Simulation summary

r2SCAN gives hexagonal Y5As3 (P63/mcm) a calculated band gap of 0.00 eV.
GW (G₀W₀@HSE06) gives monoclinic Fe2Se3S (Pm) (start: HSE06) a calculated band gap of 1.27 eV.